DFT results

HSE gives an Y–Cu defect pair (Y_{Hf}–Cuᵢ) in monoclinic hafnium oxide (P2₁/c) (charge +1, spin 1/2, about C1 symmetry, nucleus: O with 1 Cu at 1.91 Å and 3 Hf at 2.13 to 2.19 Å, 1.91 Å from the atom with the most spin) a principal ¹⁷O hyperfine value (smallest in size) of -16.3 MHz, a principal ¹⁷O hyperfine value (middle in size) of -16.4 MHz, a principal ¹⁷O hyperfine value (largest in size) of -66.8 MHz and a core-polarization part of the isotropic ¹⁷O hyperfine coupling of 13.4 MHz. HSE predicts that F on O's site next to Mg on Al's site in θ-Al2O3 (C2/m) (charge -1, spin 1/2, on the O site with 3 Al at a mean 1.83 Å and the Al site with 6 O at a mean 1.93 Å, about C1 symmetry, nucleus: O with 2 Al at 1.74 to 1.79 Å and 1 Mg at 1.99 Å, 3.46 Å from the atom with the most spin) (remark: this charge is never the stable one) has a principal ¹⁷O hyperfine value (smallest in size) of -71.1 MHz, a principal ¹⁷O hyperfine value (middle in size) of -71.5 MHz, a principal ¹⁷O hyperfine value (largest in size) of -88.0 MHz and a core-polarization part of the isotropic ¹⁷O hyperfine coupling of 2.97 MHz.